Computed values

We ran DFT (r2SCAN) on tetragonal Th<sub>10</sub>Pt<sub>8</sub>Sn<sub>5</sub> [P4/mbm] and found that its net magnetization is 0.0 μB/atom.

We ran r2SCAN+rVV10 on AgSi2P3 [Cmc21] and found that its net magnetization is 0.0 μB/atom.

We ran DFT (LDA) on rhombohedral Mg<sub>2</sub>HfTi<sub>2</sub>CN<sub>4</sub> [R3m] and found that its net magnetization is 0.0 μB/atom.

We ran DFT (r2SCAN) on orthorhombic LaPd<sub>2</sub>Pb [Pmma] and found that its net magnetization is 0.0 μB/atom.

We ran r2SCAN+rVV10 on tetragonal CuBe<sub>2</sub>InTe<sub>4</sub> [I-4] and found that its net magnetization is 0.0 μB/atom.

We ran hybrid DFT (HSE06) on CsGaS<sub>2</sub>-mC16 [C2/c] and found that its net magnetization is 0.0 μB/atom.

We ran DFT (r2SCAN) on tetragonal LiZnAsS<sub>4</sub> [I-4] and found that its net magnetization is 0.0 μB/atom.

We ran DFT (r2SCAN) on orthorhombic BaCd<sub>4</sub>Al<sub>12</sub>S<sub>21</sub> [Fmm2] and found that its net magnetization is 0.0 μB/atom.

When orthorhombic Bi<sub>2</sub>O<sub>2</sub>S (bismuth oxysulfide) [Pnnm] is calculated with DFT (r2SCAN), the net magnetization is 0.0 μB/atom.

When rhombohedral SrCa(O<sub>2</sub>)<sub>2</sub> [R-3] is calculated with DFT (r2SCAN), the net magnetization is 0.0 μB/atom.

We ran DFT (r2SCAN) on CsCl-type cobalt aluminide and found that its net magnetization is 0.0 μB/atom.

We ran DFT (r2SCAN) on Sn2NbO4 [P42/m] and found that its net magnetization is 0.0 μB/atom.

When tetragonal TiV<sub>4</sub>MnRu<sub>2</sub> [P4/mmm] is calculated with DFT (r2SCAN) (remark: the magnetic order is undecided), the net magnetization is 0.0 μB/atom.

We ran r2SCAN+rVV10 on NaSn6Ge24MoTe32 [R3m] and found that its net magnetization is 0.0 μB/atom.

When Ti6TlB11 [R3m] is calculated with DFT (r2SCAN), the net magnetization is 0.0 μB/atom.

When LiGdAg2Ir2(SO4)6 [Cc] is calculated with DFT (r2SCAN) (remark: the magnetic order is undecided), the net magnetization is 0.2 μB/atom.

We ran DFT (r2SCAN) on rhombohedral TbTaC<sub>2</sub> [R-3m] (remark: 4f moments left out) and found that its net magnetization is 0.0 μB/atom.

We ran DFT (r2SCAN) on hexagonal Ga<sub>2</sub>Se<sub>3</sub> (digallium triselenide) [P6<sub>1</sub>] and found that its net magnetization is 0.0 μB/atom.

When Ag2 Hg1 Sn1 Te4 [P3m1] is calculated with r2SCAN+rVV10, the net magnetization is 0.0 μB/atom.

When tetragonal AgBiOS [P4/nmm] is calculated with DFT (r2SCAN), the net magnetization is 0.0 μB/atom.

When trigonal Ti<sub>2</sub>TaC<sub>3</sub> [P-3m1] is calculated with DFT (r2SCAN), the net magnetization is 0.0 μB/atom.

We ran r2SCANh on monoclinic NiScGa<sub>15</sub>Sn<sub>7</sub>O<sub>40</sub> [Pm] and found that its net magnetization is 0.0 μB/atom.

When triclinic La<sub>16</sub>Ni<sub>7</sub>VO<sub>24</sub>F<sub>16</sub> [P1] is calculated with r2SCAN+U (remark: the magnetic order is undecided), the net magnetization is 0.0 μB/atom.

We ran DFT (r2SCAN) on orthorhombic CaMg(CO<sub>3</sub>)<sub>2</sub> (calcium magnesium carbonate) [Pnnm] and found that its net magnetization is 0.0 μB/atom.

We ran hybrid DFT (HSE06) on zinc-blende BP [F-43m] and found that its net magnetization is 0.0 μB/atom.

We ran r2SCAN+U on Ca1 Ni1 O7 P2 [P-1] and found that its net magnetization is 0.0 μB/atom.

We ran HSEsol on Al1 Cs1 Te4 Zn2 [Ima2] and found that its net magnetization is 0.0 μB/atom.

When monoclinic NaLiSc<sub>2</sub>Hf<sub>4</sub>S<sub>12</sub> [Cm] is calculated with DFT (r2SCAN), the net magnetization is 0.0 μB/atom.

We ran DFT (r2SCAN) on LaLu(BO3)2 [R-3] and found that its net magnetization is 0.0 μB/atom.

When monoclinic K<sub>3</sub>Cu<sub>2</sub>Au<sub>11</sub> [P2<sub>1</sub>/m] is calculated with DFT-PBEsol, the net magnetization is 0.0 μB/atom.

We ran DFT (r2SCAN) on β-Ba3Ge4 [P42/mnm] and found that its net magnetization is 0.0 μB/atom.

We ran rev-vdW-DF2 on rhombohedral Cs<sub>2</sub>Th<sub>2</sub>As<sub>3</sub> [R-3m] and found that its net magnetization is 0.0 μB/atom.